Calculated properties

Within RPBE//r2SCAN+rVV10, the Al(100) surface carrying 12.6 adsorbed nitrogen atoms per nm², with no termination before adsorption (surface unit cell of 1.27 nm²) (remark: a rebuilt layer, which a real surface needn't reach; r2SCAN+rVV10 missed its lab check on level shifts) is found to have a Φ of 3.42 eV and a Δφ vs. the unmodified surface of -0.82 eV.
one Br atom on free-standing monolayer h-BN with a vacancy cluster of one N and its three nearest neighbours (as landed) was studied in rev-vdW-DF2 on r2SCAN+rVV10 geometries (remark: bonds of the sheet break open), where its total magnetization equals 1 μ_B, its μ_anti,max (PAW sphere) equals 0.40 μ_B and its magnitude of the largest atomic moment in its PAW sphere equals 0.42 μ_B.
The point defect Sn_Te in rhombohedral Bi2Te3 in R-3m (at the 6c lattice site, which has 3 bismuth and 2 tellurium atoms as neighbours (mean distance 3.36 Å)) was studied in r2SCAN+rVV10 with HSE06 band edges (remark: spin-orbit coupling matters here, and is left out; a charge may not be stable; this method missed its lab check), where its charge-state transition level (0/-1) referenced to the VBM equals 0.37 eV, its charge-state transition level (0/-1) under the CBM equals 0.47 eV, its charge-state transition level (-1/-2) referenced to the VBM equals 0.52 eV and its charge-state transition level (-1/-2) under the CBM equals 0.33 eV.
The etch step (*N)2(*NH)Sn(NH2) + HF(g) → (*N)2(*NH)SnF + NH3(g) (HF replacing NH2; Sn in place of the reacting Si atom) on (0001)-oriented β-Si3N4 covered by NH2 and NH species at respective areal densities of 6.0 and 6.0 per nm² (1.50 nm² supercell) was studied in HSE06-D3(BJ)//r2SCAN+rVV10 with a ωB97M-V cluster correction (remark: not checked against measurements), where its energy change on adsorption of the intact reactant (negative if bound) equals -0.76 eV, its reaction energy ΔE_r (free reactants → free products) equals -0.59 eV, its ΔE (separated reactants → adsorbed products) equals -0.81 eV and its desorption energy of the gas-phase product equals 0.22 eV.
Within RPBE//r2SCAN+rVV10, the reaction Br(g) → Br(surface) on Mo(211) surface carrying 16.5 adsorbed bromine atoms per nm², with no termination before adsorption (surface unit cell of 0.97 nm²) (remark: r2SCAN+rVV10 missed its lab check; a rebuilt layer, which a real surface needn't reach; r2SCAN+rVV10's magnetism here may be an artefact) is found to have a mean energy of reaction for building up this coverage from zero of -2.15 eV.
Within r2SCAN with HSE06 band edges, the point defect Al_i in ordered Mg0.125Zn0.875Se in F-43m (ordered phase of the alloy) (remark: a lower state may be missing; the guest may have taken a host atom's site) is found to have a zero-phonon line for hole capture in charge state +1 of 1.27 eV, a relaxation energy for hole capture in charge state +1 of 0.61 eV and a PL FWHM (300 K, hole capture, initial charge +1) of 0.44 eV.
Within RPBE, Mn diffusion along the Σ13 (510)[001] symmetric tilt grain boundary in fcc Cu (remark: the same calculation in r2SCAN missed its lab check) is found to have a total activation energy for diffusion along [001] of 0.99 eV, a total activation energy for diffusion along [1-50] of 1.67 eV, an activation energy in the easiest direction minus the bulk value of -0.65 eV and an activation energy in the easiest direction minus the bulk value, plus the segregation energy of -1.04 eV.
Within r²SCAN, the point defect Sc_W in tungsten nitride WN in Pm-3m (element-rich limits at μ_i = μ_i(pure element) or where a vacancy formation energy reaches zero, other compounds neglected) (remark: not checked against measurements) is found to have a Sc impurity formation energy in the W-rich limit, referenced to bulk Sc of -0.82 eV and a Sc impurity formation energy in the N-rich limit, referenced to bulk Sc of -1.78 eV.
Within r2SCAN on r2SCAN+rVV10 geometries, a W atom (in Cl4W; bonded to 4 Cl, and to 3 Pt of the surface) of the adsorbed product of the step WCl5 → WCl4* + Cl* on Pt(111) (clean surface) (at a coverage of 0.94/nm²) (remark: the program warned about the relaxation's electronic state; the product may have lower forms) is found to have a net Bader charge of the tungsten atom in the ground state of 1.96 e, a Bader charge of W with the core hole (hole charge included) of 1.47 e and a Bader electron gain ΔN of the adsorbate in response to core ionization (overestimates the transferred charge) of 1.26.
Within r²SCAN, an O atom (bonded to 1 Ga and 3 Zn; 3.06 Å from the defect) at interstitial H (charge -1; as H on metal; nearest metals Zn at 1.7 Å, Ga at 1.7 Å, Ga at 2.8 Å, Ga at 3.0 Å and Ga at 3.4 Å) in amorphous GaZnO_x (Ga/Zn = 2/1) (remark: not checked against measurements; a learned potential made the glass; usually not the lowest form at this charge; without the cell's charged background, about 0.2 eV higher per unit of positive charge; with the core hole its sign may differ) is found to have an initial-state ΔBE(O 1s) vs. the O mean in the defect-free film of 1.08 eV and an O 1s BE shift (initial state only, same atom, defective minus pristine) of 0.07 eV.
Within rev-vdW-DF2, an ordered monolayer of the phosphonic acid C6H2F5O3P (R-PO(OH)2 → RPO3H* + H*, R = pentafluorophenyl, H* on a surface anion) on bare monoclinic ZrO2(-111) (3.38 molecules per nm², 3 per cell) (remark: this kind of calculation missed its lab check; such changes were mostly too negative; protons moved, so the layer isn't quite the equation's product) is found to have a work function change upon coating (vacuum level shift, no band bending) of 0.35 eV.
a vacuum-separated HfO2 (010) slab containing 6 cation planes and constructed from the non-centrosymmetric orthorhombic structure (space group Pca2_1) (polarization along c, NH substituted for O on both surfaces, 1 per surface per 26 Å² cell) was studied in one-shot HSE06 on r2SCAN+rVV10 orbitals and geometries (remark: not checked against measurements; the bare film is only metastable), where its ΔE_rxn of the bare slab with NH3, evolving H2O, per O exchanged for NH (negative if exothermic) equals 1.016 eV.